Ba3Sb2O8 in R-3m, (01-15) surface | the study of adsorption in HSE06 (starting from r2SCAN's structures) | E_ad of H using HSE06 -0.17 eV
pyrochlore gadolinium ruthenate (110) | the study of adsorption in HSE06 (starting from r2SCAN's structures) | E_ad of H using HSE06 -1.25 eV